Calculations on an O atom (bonded to 2 In and 1 Zn; to 2 In and 2 Zn without the defect; 3.76 Å from the defect) at interstitial H (charge -1; as a hydroxyl; nearest metals Zn at 2.4 Å, Zn at 2.4 Å, Ga at 2.7 Å, In at 3.0 Å and Zn at 3.4 Å) in low-density a-InGaZnO$_4$ (ρ = 5.24 g/cm³) with HSE06 on r2SCAN geometries (remark: such values missed their lab check; a learned potential made the glass; metals trap two of the electrons, and in HSE06 such forms are almost never as stable as charge +1; includes a lasting rearrangement of the glass) yield an oxygen-17 quadrupolar coupling C_Q of 5.58 MHz.